With r2SCAN+rVV10 with HSE06 band edges, we obtain for H_i in ordered Cd0.75Zn0.25Te (space group I-42m) a (+1/−1) defect level above the top of the valence band of 1.01 eV and a (+1/−1) defect level below the bottom of the conduction band of 0.70 eV.
Calculations on TiHf3Ba4O12 (100) (space group Amm2) (terminated by BaO over TiO2, from the bulk band edges) with HSE06 yield a CBM depth below vacuum of -0.40 eV.
With r2SCAN with HSE06 band edges, we obtain for O_N in Sr2NF (strontium nitride fluoride) (space group Fd-3m) a photoluminescence linewidth at 300 K for recombination of a valence-band hole with the defect in charge state -1 of 0.40 eV.
Calculations on Vac_Ge in BaGe2 (barium digermanide) (space group Pnma) (site 4c at 0.42 0.25 0.59) with HSE06 yield a (+2/+1) defect level above the top of the valence band of 0.12 eV, a (+2/+1) defect level below the bottom of the conduction band of 0.87 eV, a (+1/0) defect level above the top of the valence band of 0.41 eV, a (+1/0) defect level below the bottom of the conduction band of 0.58 eV, a (0/−1) defect level above the top of the valence band of 0.88 eV and a (0/−1) defect level below the bottom of the conduction band of 0.11 eV.
Calculations on PtSr2SbO6 (20-1) (space group C2/m) (terminated by half a layer of O over half a layer of Sb, half a layer of O and Sr, from the bulk band edges) with HSE06 yield a CBM depth below vacuum of 4.89 eV.
With HSE06, we obtain for migration of the Sc_B–Vac_B pair in zinc-blende boron nitride (3- charge state) a ΔEm for 3D migration of 4.55 eV.
With r2SCAN+rVV10, we obtain for Vac_S[0] in HfS2 (hafnium disulfide) (space group P63/mmc) (S-rich) (remark: Another defect let the crystal relax to a form that is 11 meV per atom lower, so the crystal is unstable at 0 K, and these numbers are for the undistorted form) an E_f of 3.99 eV.
With r2SCAN+U, we obtain for the (100) surface of Sr2NiWO6 (space group I4/m) (ending in O over O) an E_surf of 1.19 J/m^2.
Calculations on Vac_Ca in ZnCaSrP2 (space group Cmc21) with r2SCAN with HSE06 band edges yield a (0/−1) defect level above the top of the valence band of 0.02 eV, a (0/−1) defect level below the bottom of the conduction band of 0.98 eV, a (−1/−2) defect level above the top of the valence band of 0.09 eV and a (−1/−2) defect level below the bottom of the conduction band of 0.92 eV.
With r2SCAN+rVV10, we obtain for SnAg2Te3 (space group Imm2) a NN Ag–Te separation of 2.74 Å and a NN Sn–Te separation of 2.74 Å.
Calculations on the (0001) surface of Cr2GaN (space group P63/mmc) (ending in half a plane of Ga over Cr) with r²SCAN yield an E_surf of 2.08 J/m^2.
With r²SCAN, we obtain for the (100) facet of BiScO3 (bismuth scandate) (space group C2/m) (terminated by O over Bi, from the bulk band edges) a valence band maximum below the vacuum level of 5.18 eV.
With r2SCAN+rVV10 with HSE06 band edges, we obtain for Se_Sb in YSbSe3 (space group P21/m) (in the growth that favours it most) an E_form (EF at midgap) of 1.09 eV.
With HSE06, we obtain for a random substitutional alloy of LaSc0.375Ti0.625O3 (space group Pnma) a calculated bandgap energy of 2.09 eV.
Calculations on the (0001) facet of CaMg2N2 (calcium magnesium nitride) (space group P-3m1) (terminated by Mg over N, from the bulk band edges) with HSE06 yield a valence band maximum below the vacuum level of 3.43 eV.
With HSE06, we obtain for Ga2SO9TeH2 (space group P21/m) a calculated bandgap in the monolayer limit of 4.61 eV.
With r²SCAN, we obtain for a random substitutional alloy of In0.9Sc0.1NbO4 (space group P2/c) a volume of 12.1 Å^3/atom.
With r²SCAN, we obtain for ScYS3 (001) (space group Pnma) (terminated by 2 S over S) an E_surf of 0.87 J/m^2.
Calculations on Sn3Ce (110) (space group Pm-3m) (terminated by half a layer of Sn over CeSn) with r²SCAN yield a Δz of surface Sn (positive away from the slab center) of -0.20 Å.
With r²SCAN, we obtain for SnPtEr (11-21) (space group P-62m) (terminated by PtSn over Er) a workfunction of 4.29 eV.
With r2SCAN+rVV10 with HSE06 band edges, we obtain for Ce_Tb in ScTbRb2Te4 (space group P2/m) (in the growth that favours it most) a defect formation energy of the +1 charge state for EF at the valence band edge of -0.12 eV and a defect formation energy of the 0 charge state for EF at the valence band edge of 0.14 eV.
With r²SCAN, we obtain for the (10-11) surface of CaMn2As2 (space group P-3m1) (ending in Mn over As) a sphere-integrated magnetic moment of the topmost manganese atoms of 4.07 μB.
Calculations on Sb_Ge in kesterite-type ZnAg2GeS4 with r2SCAN with HSE06 band edges yield a (+1/0) defect level above the top of the valence band of 1.24 eV, a (+1/0) defect level below the bottom of the conduction band of 0.92 eV, a (0/−1) defect level above the top of the valence band of 1.56 eV and a (0/−1) defect level below the bottom of the conduction band of 0.60 eV.
With r2SCAN with HSE06 band edges, we obtain for Tm_Ba in Ba3As2P4O16 (space group C2/c) (site 4e at 0 0.03 0.25, in the growth that favours it most) a defect formation energy of the +1 charge state for EF at the valence band edge of -1.87 eV, a defect formation energy of the 0 charge state for EF at the valence band edge of 2.22 eV, a defect formation energy of the -2 charge state for EF at the valence band edge of 9.99 eV and a defect formation energy of the -3 charge state for EF at the valence band edge of 14.10 eV.
Calculations on a self-localized hole in TaCoSr2O6 (space group Fm-3m) with r²SCAN yield a trapping energy of 0.30 eV, an Et − Ev of 0.70 eV and a strain energy of the distorted lattice of 0.40 eV.
Calculations on Au_La in Bi4Au3La3 (space group I-43d) (in the growth that favours it most) with r2SCAN+rVV10 with HSE06 band edges yield an E_form (EF at midgap) of 1.60 eV.
With HSE06, we obtain for the (211) surface of MnF4 (space group I41/a) (ending in F over F and 3 F, from the bulk band edges) a CBM depth below vacuum of 7.34 eV.
With HSE06, we obtain for Si vacancy in BaCa2MgSi2O8 (space group P-3) a (+3/+2) defect level above the top of the valence band of 0.26 eV, a (+3/+2) defect level below the bottom of the conduction band of 6.67 eV, a (+2/+1) defect level above the top of the valence band of 1.77 eV, a (+2/+1) defect level below the bottom of the conduction band of 5.16 eV, a (+1/0) defect level above the top of the valence band of 1.78 eV and a (+1/0) defect level below the bottom of the conduction band of 5.15 eV.
With HSE06, we obtain for CdCu2SiTeSe3 (110) (space group Cm) (terminated by half a layer of Cd over Se, from the bulk band edges) a valence band maximum below the vacuum level of 5.53 eV.
Calculations on the (110) surface of Co5Ge3 (space group Cmmm) (ending in half a plane of CoGe over Co) with r²SCAN yield an E_surf of 1.40 J/m^2.
With r²SCAN, we obtain for the (001) surface of Ba2Pd4AgSb3 (space group P-4m2) (ending in half a plane of Ba over Pd) a workfunction of 1.82 eV.
Calculations on ZnNdAsO (101) (space group P4/nmm) (terminated by As over ZnO, from the bulk band edges) with HSE06 (remark: 4f levels left out) yield a valence band maximum below the vacuum level of 4.98 eV.